Computed values

Q: What does DFT (r2SCAN) give for the (100) facet of ordered GaP0.2As0.4Sb0.4 (Imm2) (film 4.2 angstroms in thickness)?
A: The E_vac − E_CBM is 3.82 eV.

Q: What does DFT (PBE) give for the (100) facet of IrNiSi2 (Pmn2_1) (film 3.5 angstroms in thickness)?
A: The average nearest-neighbour interatomic distance is 2.245 angstrom, the slab thickness between the outermost nuclei is 1.816 angstrom and the minimum interatomic distance is 2.223 angstrom.

Task: estimate the DFT-LDA result for the (0001) facet of PbTi3 (P6_3/mmc) (film 9.4 angstroms in thickness).
Answer: DOS within ~0.2 eV of EF 1.530 states/eV per atom

Task: estimate the DFT (PBEsol) result for CoNiSi4 (R-3m).
Answer: DOS within ~0.2 eV of EF 0.176 states/eV per atom

Task: estimate the DFT (PBEsol) result for the (001) surface of Fe (Fm-3m) (10.2 Å film) (remark: doubtful).
Answer: total magnetic moment per atom 1.75 Bohr magnetons per atom

Task: estimate the DFT (r2SCAN) result for Si7C (P-43m).
Answer: DOS within ~0.4 eV of EF 0.049 states/eV per atom

Q: What does DFT (PBE) give for a slab model of the (001) surface of gadolinium nitride (roughly 10 Å in thickness, outermost Gd sites occupied by Ti)?
A: The theoretical electronic band gap is 0.00 eV.

Task: estimate the DFT (PBEsol) result for the (10-10) facet of TiCrP (P-62m) (film 11.0 angstroms in thickness) (remark: doubtful).
Answer: DOS within ~0.2 eV of EF 0.780 states/eV per atom

Task: estimate the HSE06@PBE result for the (100) facet of In2GaP3 (I-4m2) (film 8.2 angstroms in thickness).
Answer: ionization potential (IP) 5.61 eV

Task: estimate the optB86b-vdW result for W2MoS3Se3 (Cm).
Answer: hole effective mass mh* harmonically averaged over directions 0.794 m_e

As measured, SnS2 (P-3m1) has an electron affinity of 4.16 eV (single crystal, 300 K, slight surface contamination, possible band bending, XPS and IPES).
Q: What does DFT (r2SCAN) give for a freestanding sheet of 1T-tin disulfide (4-layer)?
A: The E_vac − E_CBM is 5.22 eV.

Task: estimate the DFT (PBEsol) result for the (100) facet of yttrium nickel borocarbide (I4/mmm) (film 7.0 angstroms in thickness).
Answer: surface formation energy 2.45 J/m²

Task: estimate the PW91 result for a slab model of the (100) surface of tantalum trialuminide (~8 Å thick).
Answer: DOS within ~0.2 eV of EF 0.528 states/eV per atom

Q: What does DFT (PBE) give for a neutral Si monovacancy (VSi) in FeSi-type osmium monosilicide (P2_13) (periodic cell with 32 atoms) (remark: doubtful)?
A: The total magnetic moment per cell is 0.443 Bohr magnetons and the maximum atom-resolved spin moment is 0.123 Bohr magnetons.

Q: What does HSE06@PBE give for the (010) facet of InGaAlP3 (Imm2) (film 7.9 angstroms in thickness)?
A: The theoretical electronic band gap is 1.92 eV.

Q: What does DFT (r2SCAN) give for a neutral O monovacancy (VO) (site 3 of 5) in ordered Ge0.5Si0.5O2 (C2) (36-atom supercell, elemental reference states)?
A: The defect formation enthalpy ΔHf is 4.07 eV.

Task: estimate the DFT (PBE) result for P substituting for O in stishovite (SiO2) (P42/mnm) (1 in 16).
Answer: total magnetic moment per cell 1 Bohr magnetons and maximum atom-resolved spin moment 0.344 Bohr magnetons

Task: estimate the DFT (r2SCAN) result for the (11-20) facet of HfWN2 (P-6m2) (film 7.3 angstroms in thickness).
Answer: DOS within ~0.2 eV of EF 0.540 states/eV per atom

Q: What does DFT (PBEsol) give for the (100) surface of TiNiGeV (Pmn21) (8.4 Å film) (remark: doubtful)?
A: The surface formation energy is 1.95 J/m².

Q: What does DFT (PBEsol) give for the (0001) facet of Cu3Sn (P6_3/mmc) (film 4.3 angstroms in thickness)?
A: The WF is 4.49 eV.

Q: What does hybrid DFT (HSE06) give for the (11-20) facet of ordered AlP0.2As0.6Sb0.2 (R3m) (film 8.1 angstroms in thickness)?
A: The theoretical electronic band gap is 1.60 eV.

Task: estimate the DFT (PBE) result for the (100) facet of CdZn2S3 (I-4m2) (film 3.9 angstroms in thickness).
Answer: E_vac − E_CBM 3.62 eV

Task: estimate the DFT (r2SCAN) result for a neutral Si antisite on the Sn site (SiSn) in ordered Sn0.5Si0.5C (P6_3mc) (32-atom supercell, elemental reference states) (remark: doubtful: it includes the strain energy of another functional's geometry).
Answer: defect formation enthalpy ΔHf -2.01 eV

Task: estimate the PET-MAD-S 1.6 (machine-learned potential) result for the (11-20) surface of TaVC2 (R-3m) (6.2 Å film).
Answer: surface formation energy 3.46 J/m²